## Co3Ge2 (R-3m)
r2SCAN results
shear modulus G: 84 GPa
Young modulus: 213 GPa

## cesium hexachlorogermanate (Cs2GeCl6) (Fm-3m)
r2SCAN+rVV10 results
calculated density: 3.50 g/cm^3
energy above the convex hull of competing phases: -62 meV/atom
cohesive energy of the solid: 3.24 eV/atom
measured: density = 3.45 g/cm³ ((NH4)2PtCl6 type, single crystal)